rhombohedral lanthanum aluminum oxide, substitutional lithium on the aluminum site (Li_Al) / DFT-r2SCAN / distance from the Li atom to its nearest neighbour, O (charge 0): 1.84 Å / displacement of the Li atom from the lattice site (charge 0): 0.24 Å / distance from the Li atom to its nearest neighbour, O (charge -1): 1.94 Å / displacement of the Li atom from the lattice site (charge -1): 0.06 Å / distance from the Li atom to its nearest neighbour, O (charge -2): 2.00 Å / displacement of the Li atom from the lattice site (charge -2): 0.01 Å
ordered Hf0.5Zr0.5O2 in P21, interstitial lithium (Li_i), ordered alloy / DFT-r2SCAN (remark: this charge state isn't settled) / distance from the Li atom to its nearest neighbour, O (charge -1): 1.82 Å